Calculated properties

K2PtCl6-type Rb2ZrI6 / r2SCAN+rVV10 / net magnetization 0.00 Bohr magnetons per atom
RbAg(NO3)F (P-6m2) / r2SCAN / formation energy per atom -1.05 eV per atom